Calculated properties

compound & symmetry & theory & result \\
\hline
Er$_2$O$_2$Te & #15 & DFT-r2SCAN & mass per unit volume 8.74 g/cm3; energy relative to competing phases -107 meV per atom \\
Rb$_3$BP$_2$ & #15 & DFT-r2SCAN & net magnetization 0.00 Bohr magnetons per atom \\